Calculated properties

formula	space group	case	functional	remark	result
RuRh	Pmma	-	PBEsol+DMFT	-	largest paramagnetic-state d-shell local moment at long times 0.153 Bohr magnetons; highest instantaneous on-site magnetic moment of the d electrons 1.614 Bohr magnetons; QP mass enhancement 1.219
CsMgAgTe2	Cmme	-	DFT (PBEsol)	without LO-TO splitting	highest optical phonon frequency at Γ 286 1/cm
Re2GaC	P6_3/mmc	-	MS1	-	formation energy 0.44 eV atom⁻¹
Zr2CrMnFe2	C2/m	-	SevenNet-0 (machine-learned potential)	-	average volume per atom 14.6 Å3/atom
TiNiCuAl	F-43m	+1% biaxial strain in the (001) plane, other dimensions held	HSE12s	-	lowest optical phonon frequency at Γ (imaginary shown as negative) 125.5 1/cm
stannite Ag2CdGeSe4	I-42m	-	DFT (PBEsol)	-	bulk modulus K 56 GPa
GaAlNP	P3m1	-	DFT (PBEsol)	-	lowest optical phonon frequency at Γ (imaginary shown as negative) 109.3 1/cm
MgRh2In	P4/mmm	-	PET-OMat-S (machine-learned potential)	-	bulk modulus K 135 GPa
CuPd2Sn	Fm-3m	-	PBEsol+D3(BJ)-ATM	-	DOS within ~0.2 eV of EF 0.378 states/eV per atom; average electron speed at the Fermi level 9.203 10⁵ m/s
BaSiO3	R-3m	-	r²SCAN+D4	-	theoretical energy band gap 4.42 eV
Fr2SbIBr4	I4mm	-	hybrid DFT (HSE06)	-	average volume per atom 46.5 Å3/atom
Co2Ga2Ge	P-3m1	-	SevenNet-0 (machine-learned potential)	-	bulk modulus K 136 GPa